Compound & Symmetry & Functional & Calculated E$_{gap}$ [eV] \\
\hline
trigonal ordered Ga$_{0.875}$Al$_{0.125}$S & P3m1 & r2SCAN0 & 3.1 \\